First-principles data

## SmTiGe(1 0 0) slab (I4/mmm), 6.0 Å film
PBEsol results
net magnetization: 2.2 Bohr magnetons per atom

## VAlF$_5$(0 0 1) slab (Immm), 11.3 Å film
HSE06 results
net magnetization: 0.4 Bohr magnetons per atom

## GdSi (gadolinium monosilicide) (Pnma), (0 1 0)-oriented surface, 5.8 Å film
HSE06 results
net magnetization: 3.7 Bohr magnetons per atom

## MnFeB$_2$(0 1 0) slab (Amm2), 4.3 Å film
PBEsol results
net magnetization: 0.9 Bohr magnetons per atom

## Ta$_2$VO$_6$(1 0 0) slab (P4$_2$/mnm), 7.1 Å film
r²SCAN+rVV10 results
remark: not the ground state
net magnetization: 0.3 Bohr magnetons per atom

## CrCu$_8$(0 0 1) slab (I4/mmm), 7.3 Å film
HSE06 results
net magnetization: 0.5 Bohr magnetons per atom

## Fe2B (I4/mcm), (100) surface, 5.0 Å film
HSE06 results
net magnetization: 1.7 Bohr magnetons per atom

## HfTa$_2$Mn$_3$(1 1 0) slab (P4/mmm), 4.3 Å film
PBEsol results
net magnetization: 0.7 Bohr magnetons per atom